First-principles data

At the crystal optics for second-harmonic generation (r2SCAN+rVV10's bands, shifted to HSE06's gap) level, Cs<sub>2</sub>O<sub>3</sub>Sn<sub>2</sub> (space group No. 160) (wavelength: 1550) shows a spatial walk-off in the optimum phase-matching direction for SHG of 1550 nm light of 4.5 °, a birefringence Δn at 1550 nm of 0.143 and a min. phase-matched λ<sub>2ω</sub> of 398 nm.
According to DFT-HSE06, SrMgH4 (space group Cmc21) has a static k value of 12.6.